Calculated properties

A neutral interstitial B atom (B_i) in Ti2W (space group I4/mmm, #139) (27-atom cell, Ti-rich) was studied in GGA-PBEsol, where its E_f equals 0.1 eV.
Within LDA, a neutral Br-on-Na antisite (BrNa) (site 2 of 2) in CsNa2YBr6 (space group R3, #146) (30-atom cell, from the pure elements) (remark: doubtful: it includes the strain energy of another functional's geometry) is found to have an E_f of 2.9 eV.
A neutral Ga-on-Ge antisite (GaGe) in Sc3RuGa3Ge2 (space group P31m, #157) (54-atom cell, from the pure elements) was studied in r²SCAN, where its E_f equals 0.2 eV.
Within r2SCAN+D3(BJ), a neutral Se vacancy (next to 2 Hf and 1 Ta) in HfTaSnSe6 (space group Cm) (27-atom cell, from the pure elements) (remark: doubtful: it includes the strain energy of another functional's geometry) is found to have an E_f of 2.5 eV.
A neutral N vacancy (next to 1 Al, 1 In and 4 Mg) in Mg3InAlN4 (space group Cc) (36-atom cell, from the pure elements) was studied in HSE (remark: doubtful: it includes the strain energy of another functional's geometry), where its E_f equals 2.6 eV.
A neutral Pd vacancy (site 5 of 5) in HfPd14Al (space group P4/mmm) (32-atom cell, from the pure elements) was studied in r²SCAN, where its E_f equals 1.5 eV.
Within r²SCAN, the neutral Cr vacancy (VCr) in CrMn5Fe2 (space group I4/mmm, #139) (32-atom cell, from the pure elements) (remark: doubtful: the cell may not be fully relaxed) is found to have an E_f of 1.9 eV.
Within LDA, a neutral Mn-on-Si antisite (MnSi) in YMn4Si2 (space group Cmmm, #65) (28-atom cell, from the pure elements) (remark: doubtful: it includes the strain energy of another functional's geometry) is found to have an E_f of 2.5 eV.
The neutral Ta vacancy (VTa) (site 2 of 3) in Ta5Ru6Pt (space group C2/m, #12) (24-atom cell, from the pure elements) was studied in HSE (remark: doubtful: it includes the strain energy of another functional's geometry), where its E_f equals 3.8 eV.
A neutral interstitial H atom (H_i) in RuRh2Al3 (space group P4/mmm, #123) (24-atom cell, from the pure elements) was studied in r2SCAN+SOC, where its E_f equals 0.5 eV.
A neutral Cl vacancy in Ba3InSe4Cl (space group I4/mcm) (36-atom cell, from the pure elements) was studied in PET-OMat-S (machine-learned potential), where its E_f equals 3.2 eV.
Within HSE, a neutral interstitial O atom (O_i) in Cd3ZnS4 (space group Amm2, #38) (32-atom cell, from the pure elements) (remark: doubtful: it includes the strain energy of another functional's geometry) is found to have an E_f of 0.0 eV.
The neutral Te vacancy (VTe) in Cs3TeO4F (space group P-43m, #215) (36-atom cell, from the pure elements) was studied in r2SCAN+rVV10, where its E_f equals 10.7 eV.
Within r2SCAN-L, the neutral Te vacancy (VTe) (site 5 of 5) in Zn8Se3Te5 (space group Cm, #8) (32-atom cell, from the pure elements) (remark: doubtful: it includes the strain energy of another functional's geometry) is found to have an E_f of 3.0 eV.
Within optPBE-vdW, the neutral Au vacancy (VAu) (site 5 of 5) in Au5In6Sb4 (space group P1, #1) (30-atom cell, from the pure elements) (remark: doubtful: it includes the strain energy of another functional's geometry) is found to have an E_f of 0.5 eV.
A neutral interstitial H atom (H_i) in Cd2Zn3Te5 (space group Cm, #8) (30-atom cell, from the pure elements) was studied in r²SCAN, where its E_f equals 2.0 eV.